{"compound": "bare W(110)", "system": "inhibitor layer of 1-hexyne (bound by BuCCH → C6H9* + ½ H2), 1.48 nm² cell", "method": "rev-vdW-DF2//r²SCAN+rVV10", "remark": "r2SCAN+rVV10 missed its lab check on layers' densities and losses", "coverage-dependent reaction energy per added molecule (0 to 0.7 molecules per nm²) [eV]": -3.80, "coverage-dependent reaction energy per added molecule (0.7 to 1.3 molecules per nm²) [eV]": -3.92, "coverage-dependent reaction energy per added molecule (1.3 to 2 molecules per nm²) [eV]": -3.89, "coverage-dependent reaction energy per added molecule (2 to 2.7 molecules per nm²) [eV]": -4.08, "coverage-dependent reaction energy per added molecule (2.7 to 3.4 molecules per nm²) [eV]": -3.72, "coverage-dependent reaction energy per added molecule (3.4 to 4 molecules per nm²) [eV]": -3.42}
{"compound": "dried amorphous SiO2, with strained, exposed Si and 1.4 free OH per nm²", "system": "inhibitor layer of butanethiol (bound by BuSH → C4H9S* + H*, opening a bond of the surface), 1.45 nm² cell", "method": "r²SCAN+rVV10", "remark": "this method missed its lab check on layers' densities and losses; one more molecule would fit; one patch of a glass that a learned potential made; sensitive to the site; the slab has a lower form", "coverage-dependent reaction energy per added molecule (0 to 0.7 molecules per nm²) [eV]": -2.75, "coverage-dependent reaction energy per added molecule (0.7 to 1.4 molecules per nm²) [eV]": -1.36}
{"compound": "a-Al2O3 with an OH site density of 7.2 sites/nm²", "system": "inhibitor layer of pyrrole (bound by pyrrole + OH* → C4H4N* + H2O), simulation cell cross-section 1.11 nm²", "method": "rev-vdW-DF2//r²SCAN+rVV10", "remark": "r2SCAN+rVV10 missed its lab check on layers' densities and losses; one patch of a glass that a learned potential made; sensitive to the site; the slab has a lower form; this layer may not form", "coverage-dependent reaction energy per added molecule (0 to 0.9 molecules per nm²) [eV]": 0.14, "coverage-dependent reaction energy per added molecule (0.9 to 1.8 molecules per nm²) [eV]": 0.20, "coverage-dependent reaction energy per added molecule (1.8 to 2.7 molecules per nm²) [eV]": 0.30, "coverage-dependent reaction energy per added molecule (2.7 to 3.6 molecules per nm²) [eV]": 0.81}
{"compound": "clean (111) facet of Cu", "system": "inhibitor layer of phenylphosphonic acid (bound by PhPO3H2 → PC6H6O3* + ½ H2), simulation cell cross-section 1.48 nm²", "method": "r²SCAN+rVV10", "remark": "this method missed its lab check on layers' densities and losses", "coverage-dependent reaction energy per added molecule (0 to 0.7 molecules per nm²) [eV]": -1.70, "coverage-dependent reaction energy per added molecule (0.7 to 1.3 molecules per nm²) [eV]": -1.81, "coverage-dependent reaction energy per added molecule (1.3 to 2 molecules per nm²) [eV]": -2.02, "coverage-dependent reaction energy per added molecule (2 to 2.7 molecules per nm²) [eV]": -1.95, "coverage-dependent reaction energy per added molecule (2.7 to 3.4 molecules per nm²) [eV]": -1.86, "coverage-dependent reaction energy per added molecule (3.4 to 4 molecules per nm²) [eV]": -1.89}
{"compound": "pristine (001) facet of monoclinic-phase HfO2", "system": "ordered monolayer of the amine C12H27N (R-NH2 → RNH2*, R = dodecyl)", "method": "r²SCAN+rVV10 on rev-vdW-DF2 geometries", "remark": "not checked against measurements; a small difference, which magnifies errors; at one density or more, includes a rearrangement of the surface", "energy change per molecule added on taking the packing density from 2.53 to 3.79 per nm² (negative if energy is released) [eV]": -2.5}
{"compound": "clean (110) facet of Mo", "system": "inhibitor layer of bis(dimethylamino)dimethylsilane (bound by SiMe2(NMe2)2 → SiC6H17N2* + ½ H2), simulation cell cross-section 1.54 nm²", "method": "rev-vdW-DF2//r²SCAN+rVV10", "remark": "r2SCAN+rVV10 missed its lab check on layers' densities and losses", "coverage-dependent reaction energy per added molecule (0 to 0.7 molecules per nm²) [eV]": -1.85, "coverage-dependent reaction energy per added molecule (0.7 to 1.3 molecules per nm²) [eV]": -1.27}